Calculated properties

1. orthorhombic C1 Ge2 Si2 Sn1 (space group Imm2), biaxially strained by +3.6% in the (100) plane: MACE-MPA-0 (machine-learned potential) volume per atom 20.3 Å³ per atom
2. MgCuVF6 (space group P-31c): PBE+U volume per atom 12.0 Å³ per atom
3. trigonal ordered Ge0.25Si0.75 (space group P3m1), biaxially strained by +1% in the (10-10) plane: PBE volume per atom 21.6 Å³ per atom
4. hexagonal Se1 Te1 V1 (space group P-6m2): PBE+D3(BJ) volume per atom 21.3 Å³ per atom